| formula | symmetry | observed | functional | result |
|---|---|---|---|---|
| Ni5Al6 | P-3m1 | - | r²SCAN | density 5.47 g/cm³; energy above competing phases 18 meV/atom; cohesive energy 4.72 eV/atom; states at Fermi level 0.41 per eV per atom |
| MnVO4 | Cmcm | - | r2SCAN+U+rVV10 | density 4.05 g/cm³; energy above competing phases 41 meV/atom |
| BaAuSn | Imm2 | - | r²SCAN | density 8.53 g/cm³; energy above competing phases -23 meV/atom; cohesive energy 3.71 eV/atom; states at Fermi level 0.27 per eV per atom |
| Sr3LaMn2O8 | Amm2 | - | r²SCAN | density 5.76 g/cm³; energy above competing phases -12 meV/atom; cohesive energy 5.67 eV/atom; states at Fermi level 0.06 per eV per atom |
| ordered GeTe0.75Se0.25 | R3m | - | r2SCAN+rVV10 | density 5.92 g/cm³; energy above competing phases 47 meV/atom; cohesive energy 3.37 eV/atom |
| Ni7ZnAs2 | I4/mmm | - | r²SCAN | density 8.46 g/cm³; energy above competing phases 29 meV/atom; cohesive energy 4.15 eV/atom; states at Fermi level 0.49 per eV per atom |
| Fe3B | Cmcm | Fe3B (tetragonal, I-4): density = 7.3 g/cm³ (theoretical density) | r²SCAN | density 7.47 g/cm³; energy above competing phases 14 meV/atom; cohesive energy 5.21 eV/atom; states at Fermi level 0.37 per eV per atom |
| Ti2NbBi | P4_2/mmc | - | r2SCAN+rVV10 | density 8.84 g/cm³; cohesive energy 4.92 eV/atom; states at Fermi level 0.76 per eV per atom |
| 1T-PdSe2 | P-3m1 | PdSe2 (distorted pyrite-type orthorhombic, Pbca): density = 6.77 g/cm³ | optB86b-vdW | density 7.37 g/cm³; energy above competing phases -61 meV/atom; states at Fermi level 0.44 per eV per atom |
| BiPd2Te3 | P3m1 | - | r2SCAN+rVV10 | density 8.95 g/cm³; energy above competing phases 27 meV/atom; cohesive energy 3.49 eV/atom; states at Fermi level 0.379 per eV per atom |
| CoNi6Al | P4/mmm | - | r²SCAN | density 8.42 g/cm³; energy above competing phases 14 meV/atom; cohesive energy 4.73 eV/atom; states at Fermi level 0.68 per eV per atom |
| 3R-CuScO2 | - | - | PBEsol | density 4.65 g/cm³; energy above competing phases 17 meV/atom |